low-cristobalite SiO2(101) (single-silanol coverage: 4.9 nm⁻²), band of the rock of CH3 bonded to C (mixed with the skeletal bend at C bonded to three C and O; skeletal bend at Hf bonded to two Cl and three O; the 5th highest in wavenumber of 5 such; one mode per cell) at the reacting site after the step O-HfCl3* + tBuOH → O-HfCl2(OtBu)* + HCl (earlier: HfCl4 binds at O-H and loses Cl as HCl), computational cell 1.6 nm² in area; rev-vdW-DF2 (remark: not checked against measurements; the product may have lower forms); surface-normal component of the infrared intensity per cell 2.0 km/mol